rhombohedral barium metatitanate, Pd at the Ti position; r2SCAN with HSE06 band edges (remark: a charge may not be stable; such peaks were too low in GaN); emission maximum assuming radiative hole capture by a center of charge -1 1.24 eV
Si0.5Ge0.5(100)-(2×1), with one H on each dimer atom, etch step (*Ge)2(*SiH)Ge• + CCl4(g) → (*Ge)2(*SiH)GeCl + CCl3(g) (the dangling bond taking Cl from CCl4), 1.22 nm² cell; RPBE//r2SCAN+rVV10 (remark: not checked against measurements; one random arrangement of the alloy); energy of adsorption before reaction (negative = favourable) 0.09 eV; energy of the separated products relative to the separated reactants -0.82 eV; ΔE$_{rxn}$ from isolated reactants to adsorbed products (before desorption) -0.68 eV; desorption energy of the gas-phase product -0.14 eV
gaseous ZnC7H14O in the saturated vapor over solid Zn4(C5H9O)4(Et)4 (C5H9O has SMILES [O-]CC1CCC1), molecular solid, space group: I41/a, formula units per primitive cell: 2; r2SCAN-D4//rev-vdW-DF2 (remark: the same calculation in rev-vdW-DF2 missed its lab check on differences between like compounds; melting and decomposition are ignored; this method overstates metal-organics' vapor pressures, on average over tenfold); mole fraction at T(P$_{vap}$ = 1 Torr) 0.00014
CH$_{3}$CH$_{2}$OH(ads) → CH$_{2}$CH$_{2}$OH(ads) + H(ads) on Ir(111) at a CO precoverage of 7.8 nm⁻², supercell area of 1.03 nm²; rev-vdW-DF2 (remark: this method missed its lab check on clean surfaces' barriers; the barrier may be too high, as the path starts above the reactants' lowest state; the layer rearranges into a higher form than its reference, and a lower one may exist); E$_{a}$,app (from the gas-phase reactant) 0.64 eV; transition-state destabilization relative to the clean surface, both energies referenced to the gas (positive = less stable) 0.80 eV